DFT results

Compound	Symmetry	Theory	Result
orthorhombic intermetallic HfTiV2Mo8	Pmm2, orthorhombic	PET-OMat-S (machine-learned potential)	G_H 46.70 GPa; Hill Young's modulus E_H 129.5 GPa; highest zone-center phonon frequency of the computed cell 351.2 cm-1; enthalpy of mixing ΔH_mix from the P-4m2 end members TiV3Mo8 and Hf3TiMo8 0.562 meV atom⁻¹; Voigt-Reuss-Hill Poisson ratio ν_VRH 0.386; speed of sound (longitudinal, polycrystalline) 5.297 km s⁻¹
hexagonal Hf3PdNiCuAl3	P-6, hexagonal	HSE06	density of states N(E) averaged over approximately E_F ± 0.4 eV 0.414 states/eV per atom